Calculated properties

Calculations on the (11-20) surface of Ca2BiS (R-3m) (6.0 Å film) with optPBE-vdW (remark: doubtful: it includes the strain energy of another functional's geometry) yield a specific surface energy of 0.81 J/m^2. Calculations on Al₂IrLa(110) surface (Cmcm, orthorhombic) (7.8-Å-thick slab) with MACE-MPA-0 (machine-learned potential) yield a specific surface energy of 1.20 J/m^2. Calculations on the (11-20) surface of BaLaPd2Ga2 (P-3m1) (4.5 Å film) with PBEsol yield a specific surface energy of 0.88 J/m^2. Calculations on Ti₂TaO₆(001) surface (P4₂/mnm, tetragonal) (13.4-Å-thick slab) with BLYP (remark: doubtful: it includes the strain energy of another functional's geometry) yield a specific surface energy of 0.96 J/m^2. With rev-vdW-DF2, we obtain for Ti₂HfSe(010) surface (Cmcm, orthorhombic) (14.6-Å-thick slab) (remark: doubtful: it includes the strain energy of another functional's geometry) a specific surface energy of 2.28 J/m^2. Calculations on RhLiSe₂(101̄0) surface (P3̄m1, trigonal) (13.0-Å-thick slab) with AM05 (remark: doubtful: it includes the strain energy of another functional's geometry) yield a specific surface energy of 0.83 J/m^2. With PBEsol, we obtain for Pt₂IrNb₃(101) surface (P4/mmm, tetragonal) (5.5-Å-thick slab) a specific surface energy of 2.81 J/m^2. With r2SCAN, we obtain for the (101) surface of La4YSn3 (I4/mcm) (5.6 Å film) a specific surface energy of 0.87 J/m^2.